1. α-cristobalite SiO2(101) surface with 4.9 single silanol groups per nm², band of the Si-O stretch of OH bonded to Hf and Si (mixed with the motion of the slab's own bonds; one mode per cell) at the reacting site before the step Hf-O-H* + ZrCl4 → Hf-O-ZrCl3* + HCl (earlier: HfCl4 binds at O-H and loses Cl as HCl, then H2O replaces the grafted group's Cl with OH, releasing HCl (three times)), computational cell 1.6 nm² in area: PBEsol mean internuclear distance r of the bonds taking part in the stretch 1.679 Å
2. otherwise H-passivated (110) surface of Si, band of the Si-H stretch of SiH bonded to three Si (one mode per cell) at the reacting site before the step SiH3CH3(g) → SiH2CH3* + H* (at two bonded surface atoms (bare Si and bare Si)), computational cell 1.3 nm² in area: rev-vdW-DF2 mean internuclear distance r of the bonds taking part in the stretch 1.506 Å
3. β-Si3N4(0001) functionalized with NH2 at 6.0/nm² and NH at 6.0/nm², band of the Mo-F stretch of F bonded to Mo (2 modes per cell) at the reacting site after the step N-MoF5* + N2H4 → N-MoF4(NHNH2)* + HF (earlier: MoF6 binds at N-H and loses F as HF; one surface proton had also moved), computational cell 1.5 nm² in area: r2SCAN+rVV10 (remark: the product may have lower forms) mean internuclear distance r of the bonds taking part in the stretch 1.946 Å, Cartesian harmonic force constant k coupling the two atoms along their bond 13.7 eV/Å²